{"formula": "baddeleyite-type hafnium oxide", "case": "nearest-neighbor Y(Hf)–Cuᵢ pair, charge -1, spin 1/2, about C1 symmetry, nucleus: Hf with 7 O at 2.02 to 2.32 Å and 1 Cu at 2.57 Å, 2.57 Å from the atom with the most spin", "xc": "HSE06 hybrid DFT", "remark": "hardly checked against measurements for such a metal; this charge is never the stable one; the orbital term is left out, and may be large; the isotropic part lacks core polarization", "smallest-magnitude principal value of the ¹⁷⁷Hf hyperfine tensor [MHz]": 19.0, "intermediate-magnitude principal value of the ¹⁷⁷Hf hyperfine tensor [MHz]": 23.0, "¹⁷⁷Hf HFC principal value A_ii (greatest in magnitude) [MHz]": 43.6}
{"formula": "zircon-type hafnium silicate", "case": "point defect Co(Hf), charge -3, spin 1, about C2v symmetry, nucleus: Hf with 8 O at 2.00 to 2.36 Å, 3.4 Å from the atom with the most spin, mean of 2 alike", "xc": "HSE06 hybrid DFT", "remark": "hardly checked against measurements for such a metal; the isotropic part lacks core polarization", "smallest-magnitude principal value of the ¹⁷⁷Hf hyperfine tensor [MHz]": -0.65, "intermediate-magnitude principal value of the ¹⁷⁷Hf hyperfine tensor [MHz]": -1.00, "¹⁷⁷Hf HFC principal value A_ii (greatest in magnitude) [MHz]": -1.09}